DFT results

r2SCAN+rVV10 run on NbTi2S6 [C2/m, no. 12] finished: quadrupole coupling size (Nb) = 43.9 MHz, highest NQR line (Nb) = 7.27 MHz
r2SCAN+rVV10 run on K2Cr2UTe6 [C2/m] finished: quadrupole coupling size (Cr) = 2.31 MHz, highest NQR line (Cr) = 1.16 MHz
r2SCAN run on VPu3Na3S8 [R-3m, no. 166] finished: quadrupole coupling size (V) = 7.42 MHz, highest NQR line (V) = 1.59 MHz
r2SCAN run on Au8Mg2Ca [C2/m, no. 12] finished: quadrupole coupling size (Mg) = 2.46 MHz, highest NQR line (Mg) = 0.684 MHz
r2SCAN run on Cs2NaC2O6 [R-3m, no. 166] finished: quadrupole coupling size (Na) = 2.25 MHz, highest NQR line (Na) = 1.12 MHz, field gradient Vzz (C) = 2.93 ×10²¹ V/m², field gradient's asymmetry (C) = 0.00, field gradient Vzz (O) = 9.77 ×10²¹ V/m², field gradient's asymmetry (O) = 0.36
r2SCAN run on Bi2Gd2O7 [Fd-3m, no. 227] finished: quadrupole coupling size (Bi) = 233 MHz, highest NQR line (Bi) = 38.8 MHz
r2SCAN+rVV10 run on C16H8F4I2N2S [C2/c, no. 15] finished: quadrupole coupling size (S) = 37.0 MHz, highest NQR line (S) = 20.6 MHz, field gradient Vzz (I) = 132 ×10²¹ V/m², field gradient's asymmetry (I) = 0.06, quadrupole coupling size (I) = 2202 MHz, highest NQR line (I) = 660 MHz
r2SCAN run on BaPdPuO6 [P-31c] finished: quadrupole coupling size (O) = 7.12 MHz, highest NQR line (O) = 2.03 MHz
r2SCAN run on AgPS [Pnma] finished: quadrupole coupling size (S) = 29.8 MHz, highest NQR line (S) = 15.2 MHz
r2SCAN run on Ga2Sc2Y2O [I4/mmm, no. 139] finished: quadrupole coupling size (O) = 1.55 MHz, highest NQR line (O) = 0.466 MHz
r2SCAN+rVV10 run on BaLiCsI4 [P21/m, no. 11] finished: quadrupole coupling size (Li) = 0.026 MHz, highest NQR line (Li) = 0.013 MHz, field gradient Vzz (Ba) = -5.68 ×10²¹ V/m², field gradient's asymmetry (Ba) = 0.98, quadrupole coupling size (Ba) = 32.4 MHz, highest NQR line (Ba) = 18.6 MHz
r2SCAN run on Al2Zn15Ba2 [R-3m, no. 166] finished: quadrupole coupling size (Al) = 5.98 MHz, highest NQR line (Al) = 1.79 MHz
r2SCAN+rVV10 run on C10H8HgI2N2S2 [C2/c, no. 15] finished: quadrupole coupling size (S) = 41.7 MHz, highest NQR line (S) = 22.9 MHz, field gradient Vzz (I) = 62.0 ×10²¹ V/m², field gradient's asymmetry (I) = 0.03, quadrupole coupling size (I) = 1032 MHz, highest NQR line (I) = 309 MHz
r2SCAN+rVV10 run on C18H14ClNO4 [P-1, no. 2] finished: quadrupole coupling size (Cl) = 64.6 MHz, highest NQR line (Cl) = 32.3 MHz
r2SCAN run on Ga2IrLa [P21/m, no. 11] finished: quadrupole coupling size (Ga) = 26.4 MHz, highest NQR line (Ga) = 13.4 MHz
r2SCAN run on Ga6InMg [P4/mmm, no. 123] finished: quadrupole coupling size (In) = 39.6 MHz, highest NQR line (In) = 6.59 MHz